We ran SCAN on CsNaSe (F-43m) (remark: doubtful: the cell is unstable against strain in DFT) and found that its C11 is 27.43 GPa, its C12 is 11.19 GPa and its C44 is -11.28 GPa.

We ran PBEsol on B2 TaRu (Pm-3m) (remark: doubtful: the cell is unstable against strain in DFT) and found that its C11 is 139.9 GPa, its C12 is 338.4 GPa and its C44 is 90.98 GPa.

We ran SevenNet-l3i5 (machine-learned potential) on LaScY2O6 (P3m1, trigonal) and found that its C11 is 199.7 GPa, its C12 is 158.4 GPa, its C13 is 96.86 GPa, its C33 is 156.8 GPa and its C44 is 63.84 GPa.

We ran PET-OMat-S (machine-learned potential) on Ga2SbPAs2 (I-4m2, tetragonal) and found that its C11 is 75.59 GPa, its C12 is 21.82 GPa, its C13 is 42.97 GPa, its C33 is 95.77 GPa and its C44 is -141.6 GPa.